monoclinic hafnium oxide, Al$_{Hf}$–Ta$_{Hf}$ center, charge +1, spin 1/2, about C1 symmetry, nucleus: Hf with 7 O at 2.03 to 2.31 Å, 2.31 Å from the atom with the most spin by DFT-HSE06 (remark: a lower, rearranged state exists; the isotropic part lacks core polarization) → ¹⁷⁷Hf isotropic hyperfine parameter a$_{iso}$ -14.1 MHz, dipolar ¹⁷⁷Hf hyperfine coupling constant T (A∥ = a$_{iso}$ + 2T) -0.77 MHz